Computed values

crystal	space group	case	theory	remark	result
CuIn2Si2N5	Pbcn	-	r2SCAN	-	ρ_calc 5.62 g/cm3; energy above the convex hull of competing phases 62 meV per atom; cohesive energy Ec 4.77 eV/atom
TiRu2Te6	Pnnm	no spin	r2SCAN+rVV10	-	V/N 25.3 Å^3/atom
ordered Ba0.5Sr0.5I2	P21/m	-	r2SCAN	-	bulk elastic modulus 18 GPa
Ca2MoO4	Pbam	-	r2SCAN	-	ρ_calc 4.50 g/cm3; cohesive energy Ec 5.78 eV/atom
MnFeCo	P-3m1	-	r2SCAN	-	spin-spiral stabilization energy relative to the most stable collinear configuration 9.8 meV per magnetic atom
SmMnAlGe	Cmcm	-	r2SCAN	4f levels left out	calculated energy band gap 0.00 eV
RaRhCuH6	P21/c	-	r2SCAN+rVV10	-	ρ_calc 6.72 g/cm3; energy above the convex hull of competing phases -13 meV per atom; cohesive energy Ec 3.22 eV/atom
SrSn4	R-3m	-	r2SCAN+rVV10	-	ρ_calc 5.55 g/cm3; energy above the convex hull of competing phases 44 meV per atom; cohesive energy Ec 3.49 eV/atom; electronic density of states at the Fermi level N(EF) 0.09 per eV per atom
Cd2SnAs2	P-3m1	-	r2SCAN+rVV10	-	E_form -0.09 eV/atom
Fe3Co4	I4/mmm	(105) surface	r2SCAN	-	surface energy per unit area 2.84 J/m^2
Ca3Ag4Si3	Pmc21	-	r2SCAN	-	ρ_calc 4.90 g/cm3; energy above the convex hull of competing phases 25 meV per atom; cohesive energy Ec 3.55 eV/atom; electronic density of states at the Fermi level N(EF) 0.25 per eV per atom
VSbP	Pmn21	-	r2SCAN+rVV10	-	V/N 19.8 Å^3/atom
Ag2Mg2SiO5	Ama2	-	r2SCAN	-	V/N 12.7 Å^3/atom
NaTaWN4	P-1	-	r2SCAN	-	calculated minimum direct band gap 1.48 eV
CrRuAl3	Pm-3m	-	r2SCAN	-	max. atomic moment 2.99 μ_B; μ_0M_s 0.51 T; modulus of the electron spin polarization P(EF) 15 %; E(lowest non-FM order) − E(FM) 91 meV per magnetic atom
Fe9Sn	R-3m	-	r2SCAN	-	total magnetic moment per atom 2.44 μ_B/atom
Nb3Fe2Pd	Fd-3m	-	PBEsol	-	E_form -0.01 eV/atom
Na2Ba5Sr10Si32	P1	-	r2SCAN	-	V/N 26.7 Å^3/atom
GeSiS	C222	-	r2SCAN+rVV10	-	total magnetic moment per atom 0.00 μ_B/atom
CaMgTe2	I-42d	-	HSE06	-	E_form -1.30 eV/atom
Cu3GaO6	C2/m	-	r2SCAN	-	E_form -0.91 eV/atom
Sc2Cr3Ge4	Pnma	-	r2SCAN	-	max. atomic moment 2.99 μ_B; μ_0M_s 0.00 T; modulus of the electron spin polarization P(EF) 0.00 %
HgBeO2	P42/mmc	-	r2SCAN+rVV10	-	V/N 11.9 Å^3/atom
Cu3MgGe2O8	P43212	-	r2SCAN+U	-	bulk elastic modulus 155 GPa
Cr3SiP2	Pnma	no spin	r2SCAN	-	E_form -0.28 eV/atom
rutile molybdenum dioxide	-	-	HSE06	-	calculated energy band gap 0.27 eV
Sc2MoO6	P321	-	r2SCAN	-	V/N 11.6 Å^3/atom
Cu2In2O5	P21212	-	r2SCAN+U	-	max. atomic moment 0.67 μ_B; μ_0M_s 0.00 T; E(lowest non-FM order) − E(FM) -1 meV per magnetic atom
MnGaAlTe4	P-1	-	r2SCAN+rVV10	-	total magnetic moment per atom 0.00 μ_B/atom
rock-salt CoO	Fm-3m	start: r²SCAN	DFT (r2SCAN)	-	r²SCAN bandgap before the G₀W₀ correction 0.95 eV
FeInWO6	P312	-	r2SCAN+U	-	V/N 11.6 Å^3/atom
BiCoGeO5	P-1	-	r2SCAN+U+rVV10	-	ρ_calc 6.59 g/cm3; energy above the convex hull of competing phases 88 meV per atom